compound, symmetry, functional, remark, bulk elastic modulus [GPa]
Cd2AsCl, P3m1, GGA-PBEsol, -, 30
Al4Sb3P, P-43m, r²SCAN, -, 63
WCo, P-6m2, GGA-PBEsol, -, 284
Li2TiMoO6, Pmm2, CHGNet 0.3.0 (machine-learned potential), doubtful: it relaxed to a cell whose proportions differ from the given one's by over 8%, 80